First-principles data

TaHfSe4 in No. 12 | r2SCAN+rVV10 | calculated layer band gap 0.00 eV